Simulation summary

crystal, system, method, remark, C_Q(¹⁷O) [MHz], EFG asymmetry parameter η
reduced-density amorphous InGaZnO4 (ρ = 5.53 g cm⁻³), "O atom (bonded to 3 Ga at 1.80 to 1.95 Å), defect-free, quenched sample 7", r2SCAN, such values missed their lab check; a learned potential made the glass, 4.69, 0.26